First-principles data

| Compound | Case | Method | Remark | Result |
|---|---|---|---|---|
| reaction [Fe(H2O)6]³⁺ + H2P2O7²⁻ ⇌ [Fe(H2P2O7)(H2O)4]⁺ + 2 H2O in aqueous solution | ligand, in any protonation state: pyrophosphate | PBE0-D3(BJ)/SMD//B3LYP-D4 with no outer waters | the same calculation in ωB97M-V/SMD missed its lab check; the method's mean absolute error on like measurements is 8.8 log units | log K for binding at 25 °C 24.7 |
| reaction [Pb(H2O)6]²⁺ + C3H3N2⁻ ⇌ [Pb(C3H4N2)(OH)(H2O)2]⁺ + 3 H2O in aqueous solution | ligand, in any protonation state: pyrazole | ωB97M-V/C-PCM//B3LYP-D4 with no outer waters | the same calculation in ωB97M-V/SMD missed its lab check | log K for binding at 25 °C 19.5 |
| reaction [Pb(H2O)6]²⁺ + C2H2N3⁻ ⇌ [Pb(C2H2N3)(H2O)4]⁺ + 2 H2O in aqueous solution | ligand, in any protonation state: 1,2,4-triazole | ωB97M-V/SMD//B3LYP-D4 with 12 explicit outer waters | this method missed its lab check; the method's mean absolute error on like measurements is 1.8 log units | log K for binding at 25 °C 3.6; ΔrG° at 25 °C -20.4 kJ mol⁻¹ |
| aqueous complex formation ([Ba(H2O)9]^2+ + C2O4^2- = [Ba(C2O4)(H2O)8] + H2O) | ligand, in any protonation state: oxalate | ωB97M-V/SMD//B3LYP-D4 with 12 explicit outer waters | this method missed its lab check; the method's mean absolute error on like measurements is 1.8 log units | log K for binding at 25 °C 1.7; ΔrG° at 25 °C -9.8 kJ mol⁻¹ |
| formation of [CoF(H2O)5]⁺ from [Co(H2O)6]²⁺ and F⁻ in water with loss of H2O | - | r2SCAN-D4/SMD//B3LYP-D4 with 12 explicit outer waters | the same calculation in ωB97M-V/SMD missed its lab check; the method's mean absolute error on like measurements is 1.9 log units | log K for binding at 25 °C 3.9 |
| the aqueous equilibrium [In(H2O)6]³⁺ + C5H10NO2S⁻ ⇌ [In(C5H10NO2S)(H2O)4]²⁺ + 2 H2O | ligand, in any protonation state: L-methioninate | ωB97M-V/SMD//B3LYP-D4 with no outer waters | this method missed its lab check; the method's mean absolute error on like measurements is 8.1 log units | log K for binding at 25 °C 18.0; ΔrG° at 25 °C -102.6 kJ mol⁻¹ |
| aqueous-phase ligand substitution [Ca(H2O)9]²⁺ + C3H2O4²⁻ → [Ca(C3H2O4)(H2O)7] + 2 H2O | ligand, in any protonation state: malonate | ωB97M-V/SMD//B3LYP-D4 with no outer waters | this method missed its lab check; the method's mean absolute error on like measurements is 8.1 log units | log K for binding at 25 °C 10.4; ΔrG° at 25 °C -59.2 kJ mol⁻¹ |
| reaction of [Ga(H2O)6]³⁺ with NO3⁻ in water to give [Ga(NO3)(H2O)5]²⁺ and H2O | ligand, in any protonation state: nitrate | r2SCAN-D4/SMD//B3LYP-D4 with 12 explicit outer waters | the same calculation in ωB97M-V/SMD missed its lab check; the method's mean absolute error on like measurements is 1.9 log units | log K for binding at 25 °C 0.2 |
| the aqueous equilibrium [Ga(H2O)6]³⁺ + C4H2O4²⁻ ⇌ [Ga(C4H2O4)(H2O)4]⁺ + 2 H2O | ligand, in any protonation state: maleate | DLPNO-CCSD(T)/CBS//B3LYP-D4 plus ωB97M-V/SMD solvation with no outer waters | the same calculation in ωB97M-V/SMD missed its lab check; the method's mean absolute error on like measurements is 9.5 log units | log K for binding at 25 °C 24.0 |
| the aqueous equilibrium [Bi(H2O)8]³⁺ + C3H3N2⁻ ⇌ [Bi(C3H4N2)(OH)(H2O)5]²⁺ + 2 H2O | ligand, in any protonation state: imidazole | DLPNO-CCSD(T)/CBS//B3LYP-D4 plus ωB97M-V/SMD solvation with no outer waters | the same calculation in ωB97M-V/SMD missed its lab check; the method's mean absolute error on like measurements is 9.5 log units | log K for binding at 25 °C 24.4 |
| complexation equilibrium [Cu(H2O)4]⁺ + CH2N5⁻ ⇄ [Cu(CH2N5)(H2O)] + 3 H2O in water | ligand, in any protonation state: 5-aminotetrazolate | r2SCAN-D4/SMD//B3LYP-D4 with 12 explicit outer waters | the same calculation in ωB97M-V/SMD missed its lab check; the method's mean absolute error on like measurements is 1.9 log units | log K for binding at 25 °C 8.1 |
| aqueous equilibrium [Ce(H2O)9]⁴⁺ + C4H4O6²⁻ ⇌ [Ce(C4H4O6)(H2O)6]²⁺ + 3 H2O | ligand, in any protonation state: L-tartrate | PBE0-D3(BJ)/SMD//B3LYP-D4 with 12 explicit outer waters | the same calculation in ωB97M-V/SMD missed its lab check; the method's mean absolute error on like measurements is 2.2 log units | log K for binding at 25 °C 16.3 |